DFT results

Q: What does r²SCAN + harmonic transition-state theory give for a normal near-interface Hf-O bond in the o-Hf₀.₅Zr₀.₅O₂(100) on a-Al₂O₃ system (0.0 Å into the amorphous Al2O3 from interface 1, total charge 0, reaction: among the atoms of Hf-O + H2, a step that breaks Hf-O and H-H and forms Zr-H, Al-H and O-H) (remark: one path at one site in one model; a more direct path may be much lower; more than one step, with one saddle converged; only H's modes are counted; no tunnelling; not checked against measurements)?
A: The forward kinetic isotope effect, kH/kD, at 125 °C is 0.8, the forward kinetic isotope effect, kH/kD, at 400 °C is 1.1, the deuterium kinetic isotope effect (kH/kD) for the backward reaction at 125 °C is 1.5 and the deuterium kinetic isotope effect (kH/kD) for the backward reaction at 400 °C is 1.4.

Task: estimate the r²SCAN + harmonic transition-state theory result for a Ga dangling bond with two As and one O back-bond near the Al₂O₃/cation-terminated In₀.₅Ga₀.₅As(001) interface (0.5 Å into the In0.5Ga0.5As from interface 2, the lower cation-terminated (001) face of In0.5Ga0.5As against Al2O3, total charge -1, reaction: Ga-H → H in one of that atom's back bonds) (remark: one path at one site in one model; the bonds that change differ from those named; only H's modes are counted; no tunnelling; not checked against measurements).
Answer: forward kinetic isotope effect, kH/kD, at 125 °C 2.2, forward kinetic isotope effect, kH/kD, at 400 °C 1.7, deuterium kinetic isotope effect (kH/kD) for the backward reaction at 125 °C 2.3 and deuterium kinetic isotope effect (kH/kD) for the backward reaction at 400 °C 1.8

Task: estimate the r²SCAN + harmonic transition-state theory result for a regular Si-Si bond near the interface of SiO2 on Si(001) (model 3) (1.6 Å into the Si from interface 1, total charge 0, reaction: Si-Si + HCl → Si-Cl + H-Si) (remark: one path at one site in one model; more than one step, with one saddle converged; only H's modes are counted; no tunnelling; not checked against measurements).
Answer: forward kinetic isotope effect, kH/kD, at 125 °C 2.7, forward kinetic isotope effect, kH/kD, at 400 °C 2.0, deuterium kinetic isotope effect (kH/kD) for the backward reaction at 125 °C 2.3 and deuterium kinetic isotope effect (kH/kD) for the backward reaction at 400 °C 1.8

Task: estimate the r²SCAN + harmonic transition-state theory result for a Si dangling bond (Si₂Ge back-bonds) near the interface of SiO₂ with Si₀.₅Ge₀.₅(001) strained to the Si lattice (0.8 Å into the Si0.5Ge0.5 from interface 2, total charge 0, reaction: Si-H + NH3 → Si-NH2 + H2) (remark: one path at one site in one model; may include a change elsewhere in the stack; only H's modes are counted; no tunnelling; not checked against measurements).
Answer: forward kinetic isotope effect, kH/kD, at 125 °C 6.0, forward kinetic isotope effect, kH/kD, at 400 °C 3.0, deuterium kinetic isotope effect (kH/kD) for the backward reaction at 125 °C 2.8 and deuterium kinetic isotope effect (kH/kD) for the backward reaction at 400 °C 2.3